Simulation summary

BEEF-vdW run on monoclinic Ag2 Au3 Ca1 Mg1 [C2, No. 5] finished: ΔHf = -0.45 eV per atom
rev-vdW-DF2 run on Cu3AlGa2Te6 [P31m] finished: ΔHf = -0.18 eV per atom